First-principles data

Within r2SCAN, cubic BN, doped with 10^18.55 cm⁻³ Be, grown at 1700 °C with anion share 1 (remark: an upper limit) is found to have a compensating charge density (log10 of the value in cm⁻³) of 12.